Computed values

ZrO₂(111) (Fm3̄m) grown on TiO₂(100) (P4₂/mnm) / r2SCAN+rVV10 with HSE06 band edges / hole barrier from ZrO₂ into TiO₂: -0.348 eV / electron barrier from TiO₂ into ZrO₂: 1.27 eV
PbF₂(111) (Fm3̄m) grown on ScTaO₄(010) (P2/c), lattice match 3 / r2SCAN+rVV10 with HSE06 band edges / hole barrier from PbF₂ into ScTaO₄: 0.0747 eV / electron barrier from ScTaO₄ into PbF₂: -0.289 eV
BaSe(100) (Fm3̄m) grown on Mg₂Sn(110) (Fm3̄m), lattice match 2 / r2SCAN+rVV10 with HSE06 band edges / hole barrier from BaSe into Mg₂Sn: -2.06 eV / electron barrier from Mg₂Sn into BaSe: 0.569 eV
Fm-3m BaTe(100) on I4/mcm KInTe2(110) / r2SCAN+rVV10 with HSE06 band edges / hole barrier from BaTe into KInTe₂: -0.561 eV / electron barrier from KInTe₂ into BaTe: -0.127 eV
P4/nmm SnO(001) on I4/mcm Ba3SiO5(001), fit 2 / r2SCAN+rVV10 with HSE06 band edges / hole barrier from SnO into Ba₃SiO₅: 2.21 eV / electron barrier from Ba₃SiO₅ into SnO: -2.49 eV
NaMgF₃(010) (Pnma) grown on HfO₂(100) (P4₂/nmc) / r2SCAN+rVV10 with HSE06 band edges / hole barrier from NaMgF₃ into HfO₂: -2.65 eV / electron barrier from HfO₂ into NaMgF₃: 0.655 eV
PtS₂(0001) (P3̄m1) grown on HfO₂(101) (P4₂/nmc) / r2SCAN+rVV10 with HSE06 band edges / hole barrier from PtS₂ into HfO₂: 1.77 eV / electron barrier from HfO₂ into PtS₂: -3.33 eV
I-42d MgGeAs2(100) on R-3m MgCN2(01-12) / r2SCAN+rVV10 with HSE06 band edges / hole barrier from MgGeAs₂ into MgCN₂: 1.89 eV / electron barrier from MgCN₂ into MgGeAs₂: -1.63 eV
P42/mnm SnO2(101) on C2/c Ta2O5(100) / r2SCAN+rVV10 with HSE06 band edges / hole barrier from SnO₂ into Ta₂O₅: -0.0716 eV / electron barrier from Ta₂O₅ into SnO₂: -1.91 eV
Fm-3m NaCl(100) on Pnnm FeP2(101) / r2SCAN+rVV10 with HSE06 band edges / hole barrier from NaCl into FeP₂: -2.52 eV / electron barrier from FeP₂ into NaCl: 2.55 eV
BN(100) (F4̄3m) grown on Ba₂MgWO₆(100) (Fm3̄m) / r2SCAN+rVV10 with HSE06 band edges / hole barrier from BN into Ba₂MgWO₆: 2.05 eV / electron barrier from Ba₂MgWO₆ into BN: 3.55 eV
MgF₂(100) (P4₂/mnm) grown on HgCdTe₂(001) (P4̄m2) [zincblende (100)] / r2SCAN+rVV10 with HSE06 band edges / hole barrier from MgF₂ into HgCdTe₂: -6.02 eV / electron barrier from HgCdTe₂ into MgF₂: 3.18 eV